NaSr₂O₆Cl (Fm-3m) was studied in MACE-MPA-0 (machine-learned potential), where its lowest optical phonon frequency at Γ (imaginary shown as negative) equals -128.2 cm^-1. Within SevenNet-l3i5 (machine-learned potential), ordered Ta₀.₄Nb₀.₆N (C2/m) (remark: without LO-TO splitting) is found to have a highest phonon wavenumber at q = 0 (without LO–TO splitting) of 539 cm^-1.